Calculated properties

Compound & Space group & System & Functional & Remark & Result \\
\hline
InGaZnO₄ & P2/m & vacancy-Hf pair (v_Ga–Hf_In), with its cations ordered, on the In site with 6 O neighbours at a mean 2.19 Å, net spin 3 μB at charge +3 and 2 μB at charge +2 & DFT-r2SCAN & the same atoms are lower as another defect; the spin is unsure; the carrier changes its orbital on the way; one charge would lose its carrier to a band; one vibration describes it poorly; from an extrapolated curve; such barriers missed their lab check, and real ones can be far lower & classical capture barrier from the configuration-coordinate curves (electron capture at charge +3) 1.54 eV; Marcus capture barrier (electron capture at charge +3) 0.94 eV; classical capture barrier from the configuration-coordinate curves (hole capture at charge +2) 0.28 eV; Marcus capture barrier (hole capture at charge +2) 0.27 eV \\
baddeleyite-type HfO₂ & - & W interstitial, net spin 0 μB at charge +4 and 1 μB at charge +3 & DFT-HSE06 & the spin is unsure; a lower electronic state was found; an unsure charge correction; such barriers missed their lab check, and real ones can be far lower & classical capture barrier from the configuration-coordinate curves (electron capture at charge +4) 1.68 eV; Marcus capture barrier (electron capture at charge +4) 1.43 eV \\
rutile TiO₂ & - & Au atom occupying a Ti lattice site, net spin 0 μB at charge -1 and 1 μB at charge -2 & DFT-HSE06 & depends on the cell's size; the host also self-traps holes; a lower state was found; such barriers missed their lab check, and real ones can be far lower & classical capture barrier from the configuration-coordinate curves (hole capture at charge -2) 0.36 eV; Marcus capture barrier (hole capture at charge -2) 0.38 eV \\
cubic In₂O₃ & - & Co atom occupying an In lattice site, on the In site with 6 O neighbours at a mean 2.18 Å, net spin 4 μB at charge 0 and 3 μB at charge -1 & DD-r2SCAN & the carrier changes its orbital on the way; a real capture probably passes through an excited state; such barriers missed their lab check, and real ones can be far lower & classical capture barrier from the configuration-coordinate curves (electron capture at charge 0) 0.00 eV; Marcus capture barrier (electron capture at charge 0) 0.00 eV \\
wurtzite GaN & P63mc & As on N's site next to interstitial N, net spin 0 μB at charge +1 and 1 μB at charge 0, in a metastable form at charge +1 & DFT-r2SCAN & the pair isn't bound at some charges; such barriers missed their lab check, and real ones can be far lower & classical capture barrier from the configuration-coordinate curves (electron capture at charge +1) 0.46 eV; Marcus capture barrier (electron capture at charge +1) 0.54 eV; classical capture barrier from the configuration-coordinate curves (hole capture at charge 0) 0.24 eV; Marcus capture barrier (hole capture at charge 0) 0.20 eV \\
ordered Hf₀.₅Zr₀.₅O₂ & Pc & vacancy-Si pair (v_O–Si_Hf), on the O site with 2 Hf + 1 Zr neighbours at a mean 2.11 Å, net spin 0 μB at charge +2 and 1 μB at charge +1 & DFT-r2SCAN & one charge is never the lowest (negative U); the host also self-traps holes; such barriers missed their lab check, and real ones can be far lower & classical capture barrier from the configuration-coordinate curves (hole capture at charge +1) 1.24 eV \\
β-Ga₂O₃ & - & P atom occupying an O lattice site, on the O site with 3 Ga neighbours at a mean 1.87 Å, net spin 1 μB at charge +2 and 0 μB at charge +1, in a metastable form at charge +2 & DFT-r2SCAN & one charge is never the lowest (negative U); the host also self-traps holes; such barriers missed their lab check, and real ones can be far lower & classical capture barrier from the configuration-coordinate curves (hole capture at charge +1) 0.07 eV \\
zinc blende GaP & F4̄3m & Ta atom occupying a Ga lattice site, net spin 1 μB at charge +1 and 2 μB at charge 0 & DFT-r2SCAN & from an extrapolated curve; such barriers missed their lab check, and real ones can be far lower & classical capture barrier from the configuration-coordinate curves (hole capture at charge 0) 0.57 eV \\
wurtzite ZnO & P6₃mc & zinc–oxygen divacancy (v_Zn–v_O), net spin 1 μB at charge +1 and 0 μB at charge 0 & DD-r2SCAN & the carrier changes its orbital on the way; from an extrapolated curve; such barriers missed their lab check, and real ones can be far lower & classical capture barrier from the configuration-coordinate curves (hole capture at charge 0) 0.01 eV \\
zinc blende ZnSe & F4̄3m & Ge atom occupying a Zn lattice site, net spin 1 μB at charge +1 and 0 μB at charge 0 & DFT-r2SCAN & such barriers missed their lab check, and real ones can be far lower & classical capture barrier from the configuration-coordinate curves (electron capture at charge +1) 0.19 eV; Marcus capture barrier (electron capture at charge +1) 0.20 eV; classical capture barrier from the configuration-coordinate curves (hole capture at charge 0) 0.29 eV; Marcus capture barrier (hole capture at charge 0) 0.19 eV \\
alpha-quartz SiO₂ & - & Zr-S pair (Zr_Si–S_O), net spin 1 μB at charge +1 and 0 μB at charge 0 & HISS & it has rearranged away from the named sites; one vibration describes it poorly; such barriers missed their lab check, and real ones can be far lower & classical capture barrier from the configuration-coordinate curves (hole capture at charge 0) 0.64 eV; Marcus capture barrier (hole capture at charge 0) 0.29 eV \\
wurtzite BeO & P6₃mc & missing O atom, net spin 1 μB at charge -3 and 0 μB at charge -4, in a metastable form at charge -3 & DFT-HSE06 & one charge is never the lowest (negative U); the same atoms are lower as another defect; an unsure charge correction; the carrier changes its orbital on the way; one vibration describes it poorly; such barriers missed their lab check, and real ones can be far lower & classical capture barrier from the configuration-coordinate curves (electron capture at charge -3) 0.10 eV; Marcus capture barrier (electron capture at charge -3) 0.09 eV \\
rutile GeO₂ & P4₂/mnm & Tc atom occupying a Ge lattice site, net spin 3 μB at charge 0 and 2 μB at charge -1 & DFT-HSE06 & such barriers missed their lab check, and real ones can be far lower & classical capture barrier from the configuration-coordinate curves (electron capture at charge 0) 0.07 eV; Marcus capture barrier (electron capture at charge 0) 0.07 eV \\
rutile SnO₂ & P4₂/mnm & Ga atom occupying a Sn lattice site, net spin 1 μB at charge 0 and 0 μB at charge -1 & DD-r2SCAN & the carrier changes its orbital on the way; such barriers missed their lab check, and real ones can be far lower & classical capture barrier from the configuration-coordinate curves (electron capture at charge 0) 0.30 eV; Marcus capture barrier (electron capture at charge 0) 0.39 eV; Marcus capture barrier (hole capture at charge -1) 0.00 eV \\
α-Al₂O₃ & R3̄c & Re atom occupying an Al lattice site, net spin 1 μB at charge +3 and 2 μB at charge +2 & DFT-HSE06 & from an extrapolated curve; such barriers missed their lab check, and real ones can be far lower & classical capture barrier from the configuration-coordinate curves (hole capture at charge +2) 0.00 eV \\
m-ZrO₂ & - & N interstitial, net spin 0 μB at charge +3 and 1 μB at charge +2 & HISS & the host also self-traps holes; such barriers missed their lab check, and real ones can be far lower & classical capture barrier from the configuration-coordinate curves (hole capture at charge +2) 0.00 eV; Marcus capture barrier (hole capture at charge +2) 0.00 eV \\